DFT results

Bis(ethylcyclopentadienyl)ruthenium adsorbed on a full inhibitor layer of acetone (bound by acetone → C3H5O* + ½ H2; 4.4 per nm²) on bare Ru(0001) (1.57 nm² cell) was studied in r2SCAN+rVV10, where its d(H_mol···O_inh), shortest equals 2.44 Å, its precursor Ru height above the top non-hydrogen atom of the undisturbed layer equals 1.7 Å and its net Bader charge of the adsorbed molecule equals 0.00 e.
Bis(cyclopentadienyl)dihydridomolybdenum adsorbed on a full inhibitor layer of acetic acid (bound by AcOH + NH2* → C2H3O2* + NH3; 4.3 per nm²) on amorphous Si3N4, surface groups: 4.3 NH2/nm² + 4.3 NH/nm² (1.16 nm² cell) was studied in r2SCAN+rVV10 (remark: one patch of a glass that a learned potential made; the slab has a lower form), where its d(H_mol···O_inh), shortest equals 2.33 Å, its precursor Mo height above the top non-hydrogen atom of the undisturbed layer equals 1.6 Å and its net Bader charge of the adsorbed molecule equals 0.01 e.